Calculated properties

Task: estimate the PBEsol result for BeZn$_{3}$S$_{4}$ (P$\bar{4}$3m, #215).
Answer: static ε$_{r}$ 8.6

Q: What does HISS give for Ta$_{2}$CrGe$_{3}$C$_{6}$ (P3m1, #156)?
A: The theoretical band gap is 0.00 eV.